[r2SCAN+D4] Ba4SeTe3 (Pmmm, #47), Sb-on-Te substitution (site 2 of 2), 1 in 12: substitution energy E_sub = 2.71 eV
[DFT-HSE06] Ba3PtSr (R-3m, #166), Ca-on-Sr substitution, 1 in 7: substitution energy E_sub = 0.06 eV